Calculated properties

compound	symmetry	system	expt.	functional	remark	result
Zr3MoHf2Ta2C4N4	C2/m	-	-	optPBE-vdW	-	electronic DOS in a window of about ±0.4 eV centered on the Fermi energy 0.321 states/eV per atom
Hf2ZrS4Se2	-	sheet	-	HSE06	-	EA 4.92 eV
monoclinic ordered Ga₀.₆Al₀.₄P₀.₈Sb₀.₂	#8	(010) surface plane, 3.9 Å thick	-	r2SCAN+SOC	doubtful: it includes the strain energy of another functional's geometry	surface energy σ 0.65 J/m²
trigonal Ba₅V₅O₁₄	#164	-	-	AM05	-	electronic DOS in a window of about ±0.4 eV centered on the Fermi energy 0.380 states/eV per atom; spin polarisation in the vicinity of the Fermi level 40.96 %; largest single-site spin moment (m_max) 1.716 Bohr magnetons
tetragonal Ba₂Au₇Bi	#115	antimony replacing bismuth (SbBi), substitution level 1/4	-	r2SCAN+rVV10	-	electronic DOS in a window of about ±0.4 eV centered on the Fermi energy 0.308 states/eV per atom
orthorhombic Ru₃CuAl₆	#38	-	-	r2SCAN+D3(BJ)-ATM	-	electronic DOS in a window of about ±0.2 eV centered on the Fermi energy 0.328 states/eV per atom
orthorhombic Pd₅Ag₃	#69	-	-	r2SCAN-L	-	electronic DOS in a window of about ±0.2 eV centered on the Fermi energy 0.721 states/eV per atom
Mo3ReSe8	Imm2	-	-	rVV10	-	electronic DOS in a window of about ±0.4 eV centered on the Fermi energy 0.256 states/eV per atom
IrAl3	P63/mmc	-	-	sX-LDA	-	electronic DOS in a window of about ±0.4 eV centered on the Fermi energy 0.190 states/eV per atom
monoclinic ordered BaCaZn₀.₂₅Cd₀.₇₅	#8	-	-	r²SCAN	-	enthalpy of formation -0.19 eV per atom
tetragonal Sc₂Pt₃CuSi₄	#115	neutral antisite silicon on the platinum sublattice (SiPt) (5-fold site), 40-atom host supercell, chemical potentials taken from the elemental phases	-	HSE06	doubtful: it includes the strain energy of another functional's geometry	defect formation enthalpy ΔHf 2.43 eV
hexagonal Ti₄GeC₂Bi	#187	(112̄0) surface plane, 6.3 Å thick	-	r2SCAN+SOC	-	electronic DOS in a window of about ±0.2 eV centered on the Fermi energy 0.645 states/eV per atom
monoclinic Ba₂Ag₂Sn	#15	-	-	HSE06	-	calculated VBM–CBM gap 0.00 eV
trigonal SrPtTeO₆	#149	(112̄0) surface plane, 7.9 Å thick	-	LDA	-	EA 5.61 eV
YScInN3	Pmmn	(010) surface, 11.8 Å film	-	LDA	-	ionisation energy 4.24 eV
trigonal NaAg₂TlSe₂	#164	(112̄0) surface plane, 8.9 Å thick	-	HSE06	-	surface energy σ 0.28 J/m²
Sn2GeSSe5	Cm	-	-	rev-vdW-DF2	doubtful: the gap is so narrow that the bands may be inverted	conduction-band effective mass 0.29 m_e
Ag₃Al₇	-	(110) thin film, approx. thickness: 12 Å, orientation: {551} (parent cubic basis), substitution: In for outermost Al	-	HSE06	-	vacuum work function 3.99 eV
Cu2InSn	Pmc21	-	-	HSE06	-	atomic volume 18.2 Å^3/atom
orthorhombic PuI₃	#63	-	formation enthalpy -579.9 kJ/mol	rVV10	-	enthalpy of formation -1.59 eV per atom
orthorhombic CaIrIn₂	#63	(001) surface plane, 8.0 Å thick	-	GAM	-	electronic DOS in a window of about ±0.2 eV centered on the Fermi energy 0.495 states/eV per atom
tetragonal Hf₅MnSb₂	#140	(101) surface plane, 7.3 Å thick	-	PBEsol	-	mean nearest-neighbour (NN) spacing 2.648 Å; slab thickness d between the centres of the outermost atoms 6.070 Å; separation of the closest pair of atoms 2.245 Å
half-Heusler HfRhAs	F-43m	neutral Rh interstitial, 24-atom cell, from the pure elements	-	r2SCAN+rVV10	doubtful: it includes the strain energy of another functional's geometry	defect formation enthalpy ΔHf 1.96 eV
cubic NaIn₃	#221	neutral oxygen interstitial (Oᵢ), 32-atom supercell, In-rich conditions	-	LDA	doubtful: it includes the strain energy of another functional's geometry	defect formation enthalpy ΔHf -2.43 eV